Simulation summary

With r2SCAN, we obtain for monoclinic Ca3Mg7Au4 intermetallic (space group C2/m, #12) a plasma energy of 4.27 eV, a root mean square (RMS) electron velocity on the Fermi surface of 5.94 ×10⁵ m/s, a ρλ of 17.3 ×10⁻¹⁶ Ω m², a min. plasma freq. of 3.39 eV, a maximum plasma frequency of 5.29 eV and a product of bulk resistivity and mean free path (ρ0λ) along the optimal axis of 11.8 ×10⁻¹⁶ Ω m².
Calculations on HfTi2Ni4As4 (space group Pm) with r2SCAN yield a 46 component of the elastic stiffness tensor in Voigt notation of 0.5 GPa.
With r2SCAN, we obtain for tetragonal yttrium scandium silicide Y2ScSi2 (space group P4/mbm, #127) an elastic shear modulus of 66.0 GPa, a Young's modulus E of 158 GPa, a ν of 0.20, a crystallographic density Dx of 4.15 g/cm³, a K of 86.3 GPa and a universal anisotropy index A^U of 0.20.
Calculations on monoclinic potassium lead plutonium bromide KPbPu2Br8 (space group P2/m, #10) with r2SCAN+rVV10 yield a theoretical VBM–CBM gap of 0.00 eV.
With r2SCAN, we obtain for Zr2Ni3Pt3 (space group Pmmm) a free-carrier plasma energy without interband screening of 2.24 eV, a lowest unscreened intraband plasma energy over electric-field directions of 1.90 eV, a position of the lowest plasmon resonance of 14.22 eV, an opaque-surface solar absorptance α_sol of 41 %, a visible light transmission (VLT) through a 10 nm film of 10 % and a bandwidth of hyperbolic dispersion of 0.00 eV.
With HSE06, we obtain for trigonal rubidium uranium vanadium oxide RbUV2O8 (space group P-3m1, #164) a theoretical smallest direct gap of 3.37 eV.
With r2SCAN, we obtain for monoclinic ordered Ta0.5Nb0.5Si2 (space group C2/m, #12) a Re εr at 633 nm wavelength of 11 and an ε″(633 nm) of 21.
With r2SCAN+rVV10, we obtain for Tl3Sc3TiSe8 (space group R-3m) a V/N of 26.4 Å³ per atom.
Calculations on orthorhombic rubidium lithium zirconium sulfide RbLiZrS3 (space group Cmcm, #63) with r2SCAN yield a distance between the nearest lithium and sulfur atoms of 2.32 Å, a distance between the nearest zirconium and sulfur atoms of 2.59 Å and a distance between the nearest rubidium and sulfur atoms of 3.34 Å.
Calculations on orthorhombic Rh2Ga intermetallic (space group Pnma, #62) with r2SCAN yield a Re εr at 633 nm wavelength of -10 and an ε″(633 nm) of 33.
With r2SCAN, we obtain for tetragonal PaRuPt2 intermetallic (space group P4/mmm, #123) a free-carrier plasma energy without interband screening of 4.65 eV, a lowest unscreened intraband plasma energy over electric-field directions of 4.47 eV, a position of the lowest plasmon resonance of 14.50 eV, an opaque-surface solar absorptance α_sol of 47 %, a visible light transmission (VLT) through a 10 nm film of 22 % and a bandwidth of hyperbolic dispersion of 0.00 eV.
Calculations on HfNbMo14 (space group Cmmm) with r2SCAN yield a D(EF) with spin-orbit interaction of 0.50 per eV per atom.